Calculations on a Cd(Cu) center in rhombohedral intermetallic SrAu4CuGa2 (R-3m) (on 1 of 4 sublattice sites) with SOGGA (remark: doubtful: it includes the strain energy of another functional's geometry) yield a ΔE_sub of 0.2 eV.
With r2SCAN+SOC, we obtain for an Al(Ta) center in rock-salt TaC (on 1 of 16 sublattice sites) (remark: doubtful) a ΔE_sub of 1.7 eV.